Calculated properties

- BaInGeF (P4/nmm, tetragonal), (100)-oriented surface: r²SCAN vacuum work function 3.2 eV
- PdCd6 (Cmcm, orthorhombic), (100)-oriented surface: r²SCAN vacuum work function 4.0 eV
- beta-Ta2N, (0001)-oriented surface: r²SCAN vacuum work function 4.8 eV
- Mg3Ir2P2 (Cmcm), (130) surface: r²SCAN vacuum work function 4.2 eV
- Tl2Cu2SnTe4 (Ibam, orthorhombic), (112)-oriented surface: r²SCAN vacuum work function 4.8 eV
- Sc5As2 (C2/c, monoclinic), (010)-oriented surface: r²SCAN vacuum work function 3.5 eV
- Fe3InSn2 (P6/mmm, hexagonal), (10-10)-oriented surface: r²SCAN vacuum work function 4.4 eV
- Ti5Os (C2/m, monoclinic), (110)-oriented surface: r²SCAN vacuum work function 3.4 eV